First-principles data

- α-cristobalite SiO2(101) with 4.9 single silanols per nm², band of the O-H stretch of OH bonded to Ru and Si (one mode per cell) at the reacting site after the step O-Ru(C5H5)* + H2O → O-Ru(OH)* + CpH (earlier: RuCp2 binds at O-H and loses Cp as CpH), 1.6 nm² cell: DFT-PBEsol (remark: not checked against measurements; the product may have lower forms) integrated IR absorption intensity per cell, polarised along the surface normal 34 km/mol